Calculated properties

With B2GP-PLYP-D3(BJ)//ωB97X-D3(BJ), we obtain for the gas-phase ion-pair formation e⁻ + HfCp(NH2)3 → HfCp(NH2)2⁺ + NH2⁻ + e⁻ (remark: not checked against measurements) a thermochemical threshold Eth(0 K) of 9.25 eV.
With PBE0-D3(BJ)//ωB97X-D3(BJ), we obtain for the loss of H⁻ from GeH2(SiH3) on gas-phase electron attachment to leave neutral GeH(SiH3) (remark: not checked against measurements) a thermochemical threshold Eth(0 K) of 1.97 eV.
With ωB97M-V//ωB97X-D3(BJ), we obtain for the gas-phase dissociative electron attachment e⁻ + TaCl4(NMe2) → TaCl4 + NMe2⁻ (remark: not checked against measurements) a thermochemical threshold Eth(0 K) of 2.68 eV.
With ωB97M-V//ωB97X-D3(BJ), we obtain for the appearance of H⁺ from gaseous SiHFClI under electron impact (co-products: SiFClI + 2 e⁻) (remark: not checked against measurements) a thermochemical threshold Eth(0 K) of 17.33 eV.